Calculated properties

a •Si≡O_3 centre near the polar-face 4H-SiC/SiO₂ interface (4.6 Å into the amorphous SiO2 from interface 1, the Si face, (0001), of 4H-SiC against SiO2, total charge 0, reaction: Si• + HF → Si-F + H) was studied in r2SCAN+rVV10 + transition-state theory with a kT/h prefactor (remark: one path at one site in one model; the released atom ends up bonded, not free; an end point may not be fully relaxed; more than one step, with one saddle converged; the reactants have a lower arrangement; not checked against measurements), where its log10 of the zero-point-energy-corrected forward reaction frequency in Hz (s⁻¹) at 125 °C equals 4.4 and its log10 of the zero-point-energy-corrected forward reaction frequency in Hz (s⁻¹) at 400 °C equals 8.1.